(1 1 0) PtS2SnTe2 surface [Imm2], d_slab = 10.8 Å by DFT (r2SCAN) -> calculated direct band gap 0.400 eV
YGa6 [P4/nbm], (101) surface, 11.6 Å film by hybrid DFT (HSE06) (remark: doubtful: it includes the strain energy of another functional's geometry) -> surface energy γ 0.99 J/m2
(0 1 0) Sc2Te3 surface [Immm], d_slab = 8.7 Å by hybrid DFT (HSE06) -> ionisation energy 5.50 eV
TiIn2 [Cmmm] by hybrid DFT (HSE06) -> calculated bandgap 0.00 eV
O4TiZn2 [P4_322], Si replacing Zn (Si_Zn) (6-fold site), 1 out of 8 by DFT-PBEsol -> total magnetic moment per cell 1.996 μB, max. atomic spin moment ms 0.520 μB
BFe2Rh6 [Fm-3m] by DFT-PBEsol -> DOS within ~0.2 eV of EF 0.700 states/eV per atom, DOS spin polarization near EF 1.81 %, Voigt–Reuss–Hill shear modulus 109.5 GPa, E_Hill 286.3 GPa, second-order elastic constant C11 380.6 GPa, second-order elastic constant C12 180.5 GPa
CdP2Sn chalcopyrite, Te replacing Cd (Te_Cd), 1 out of 8 by DFT (r2SCAN) -> calculated largest spacing between adjacent energy levels near the Fermi level 0.509 eV, calculated energy gap between occupied and unoccupied states 0.509 eV; vs expt.: undoped CdP2Sn (chalcopyrite, I-42d): band gap 1.17 eV
(0 0 1) MnNi2 surface [I4_1/amd], d_slab = 10.8 Å by DFT (LDA) -> vacuum work function 4.89 eV
NiTi2W [P4/mmm] by DFT (r2SCAN) -> length of lattice vector a 3.113 Å, cell parameter along the c axis 6.066 Å
AuInSn [P6_3mc], Zn replacing Au (Zn_Au), 1 out of 8 by MS-B86bl (remark: doubtful: it includes the strain energy of another functional's geometry) -> ΔE_sub 0.72 eV
Sr2ZnSeO6 [Fm-3m] by DFT (r2SCAN) -> mean atomic volume 11.6 Å3/atom
As2Te3 [P-1], Bi replacing As (Bi_As) (3-fold site), 1 out of 20 by HSE06+D3(BJ) (remark: doubtful: it includes the strain energy of another functional's geometry) -> ΔE_sub -0.51 eV
(11-20) La3P2S surface [P-3m1], d_slab = 6.3 Å by TM (remark: doubtful: it includes the strain energy of another functional's geometry) -> surface energy γ 1.39 J/m2
CGaMnTi [P-6m2], Si replacing C (Si_C), 1 out of 8 by hybrid DFT (HSE06) -> DOS within ~0.4 eV of EF 0.274 states/eV per atom, DOS spin polarization near EF -15.22 %, total magnetic moment per cell 26.92 μB, max. atomic spin moment ms 3.822 μB
Hf2TiGeO8 [P2], neutral Hf vacancy (site 2 of 2), 36-atom cell, from the pure elements by hybrid DFT (HSE06) (remark: doubtful: two programs disagree under PBEsol) -> energy of formation 16.44 eV
rhombohedral BiFeO3 [R3c], B substituting for Fe, 1 in 8 by TASK -> total magnetic moment per cell 5 μB, max. atomic spin moment ms 4.136 μB